Simulation summary

Formula, Space group, System, Functional, Remark, Isotropic part of the ⁷⁵As hyperfine interaction [MHz], Axial hyperfine interaction parameter b for ⁷⁵As (where A∥ = a + 2b) [MHz]
zinc-blende gallium arsenide, No. 216, "Si_Ga-v_Ga associate, charge -1, spin 1/2, about C1 symmetry, nucleus: As with 4 Ga at 2.45 to 2.48 Å, 4.08 Å from the atom with the most spin", hybrid DFT (HSE06), the isotropic part lacks core polarization; in a test radical the isotropic part was over 25% off the all-electron value, 19.1, 16.9
wurtzite GaN, P63mc, "As on N's site next to Ca on Ga's site, charge +2, spin 1/2, about C1 symmetry, nucleus: As with 1 N at 1.88 Å and 2 Ga at 2.36 to 2.38 Å, part of the defect and with the most spin", r2SCAN on HSE06 geometries, the isotropic part lacks core polarization; in a test radical the isotropic part was over 25% off the all-electron value, 105, 165